Computed values

InMe3 adsorbed on a free monolayer of WS2 (coverage 0.72 per nm², intact) was studied in r2SCAN+rVV10, where its closest bonding distance of adsorbate In to surface S equals 3.08 angstrom.